DFT-PBEsol predicts that the (110) surface of Sc2TiRh3 [P4/mmm] (8.8 Å film) has an electron work function of 4.12 eV.